Computed values

r2SCAN+rVV10 with HSE06 band edges gives Rh(001) on YF3(111) (β-YF3 structure) an electron barrier of 4.62 eV.
r2SCAN+rVV10 gives Cu(111) bonded to ZrC(001) (rock salt type) a work of separation of 2.39 J/m², a work of adhesion (at most twice the metal's surface energy) of 2.39 J/m², a contact angle of 73 degrees and a spacing of 2.10 Å.
r2SCAN+rVV10 with HSE06 band edges predicts that I41/a SrZnF4(001) on Pnma MoO3(100) has a valence offset (film less substrate) of -0.34 eV and a conduction offset (film less substrate) of 4.11 eV.
r²SCAN predicts that Sn in place of Si at the interface of TiSi(001) on Si(111) (1.95×10¹⁴ per cm²) (remark: the contact is strongly strained; an idealized interface; this method failed its lab check) has a segregation energy (from the interior of Si) of -0.48 eV, a segregation energy (from the interior of TiSi) of -1.06 eV and a partition energy (inside TiSi less inside Si) of 0.59 eV.
r2SCAN with HSE06 band edges gives diamond(111) with a Sc2Pt overlayer (remark: this method failed its lab check) an electron barrier of 4.18 eV and a hole barrier of 1.11 eV.
HSE06+SOC predicts that In0.3125Al0.1875Ga0.5P/Ge (substrate: Ge(110)) has a hole barrier from the first layer into the second of -1.122 eV, a calculated first layer's gap of 2.205 eV and a calculated second layer's gap of 0.716 eV.
r²SCAN gives diamond(110) with a Ti2Pd overlayer an interface energy of 2.28 J/m².
r2SCAN with hybrid band edges gives the a-ScYO3/GaN interface (remark: a learned potential made the glass) a hole barrier of 1.239 eV.